First-principles data

Task: estimate the RPBE//rev-vdW-DF2 result for the reaction CHCHCCHO* → CHCHCCH* + O* on Ir(100) (remark: the barrier may be too low, as DFT didn't follow the whole path).
Answer: intrinsic activation energy of the surface step, from the adsorbed reactant 1.09 eV

Q: What does RPBE//rev-vdW-DF2 give for SiHCl₃* dissociation to SiHCl₂* + Cl* at the (100) surface of rhodium (remark: it probably has a faster way to split; further bonds break past the saddle; the reactant is unbound in this method, so this means little)?
A: The intrinsic activation energy of the surface step, from the adsorbed reactant is 0.23 eV.

Task: estimate the RPBE//rev-vdW-DF2 result for the reaction Ru(Me-amd)2(CO)2* → Ru(CH3NC(CH3)NCH2)(Me-amd)(CO)2* + H* on Ru(0001) precovered with 5.7 CO per nm² (1.59 nm² cell, Me-amd: N,N'-dimethylacetamidinate) (remark: the reactant is unbound in this method, so this means little).
Answer: intrinsic activation energy of the surface step, from the adsorbed reactant 0.62 eV

Q: What does rev-vdW-DF2 give for H₂* → 2 H* on NH-precovered Mo(110) (12.5 NH/nm²) (lateral cell area: 1.12 nm²) (remark: this method missed its lab check on clean surfaces' barriers)?
A: The intrinsic activation energy of the surface step, from the adsorbed reactant is 0.04 eV, the reverse activation energy relative to the separately adsorbed products is 0.74 eV and the apparent activation barrier, referenced to the gas-phase reactant is -0.06 eV.